At the r2SCAN with HSE06 band edges level, the point defect v_Fr in Fr3Lu(PO4)2 [P-3m1] (Wyckoff 2d, x = 1/3, y = 2/3, z = 0.23, chemical potentials most favourable to this defect) (remark: further charges may be stable) shows a formation energy with Fermi level at valence band top (charge 0) of 1.09 eV and a formation energy with Fermi level at valence band top (charge -1) of 2.41 eV.
At the r²SCAN level, Sn_i migration in 3C-SiC [F-43m] (q = +4) shows a migration barrier (in all three dimensions) of 4.88 eV.
At the r2SCAN with HSE06 band edges level, As vacancy in BeAs2 [C2/c] (site 4e at 0 0.07 0.25, in the growth that favours it most) (remark: further charges may be stable) shows a formation energy with Fermi level in mid gap of 2.58 eV.
According to HSE06, the (100) surface of SrHfGe2O7 [C2] (ending in GeO over O, from the bulk band edges) has an ionization energy of 8.9 eV.
At the HSE06 level, interstitial H in YVO4 [I41/amd] shows a zero phonon line (hole capture at charge 0) of 3.16 eV, a relaxation energy (hole capture at charge 0) of 1.20 eV, a mean phonon energy (hole capture at charge 0) of 83 meV, a lower bound on the Huang Rhys factor (hole capture at charge 0) of 14.4, a classical barrier to nonradiative capture (hole capture at charge 0) of 0.80 eV and an emission peak if radiative (hole capture at charge 0) of 1.96 eV.
According to r2SCAN+rVV10, C17H9Cl2NO3Pb(100) [P-1] (top layer H, then Cl) has a tensile surface stress averaged over directions of 0.1 N/m.
At the HSE06 level, K3Os(SO2)(CN)4·H2O(001) [P-1] (top layer 2 K, then 2 N, from the bulk band edges) shows an electron affinity of 1.8 eV.
According to r2SCAN+rVV10, CdIn4Sb4S(11-20) [R3m] (top layer CdIn4Sb4S, then CdIn4Sb4S) has an outer atoms move out from slab middle (Sb) of 0.38 Å, an outer atoms move out from slab middle (S) of -0.46 Å and an outer atoms move out from slab middle (Cd) of -0.86 Å.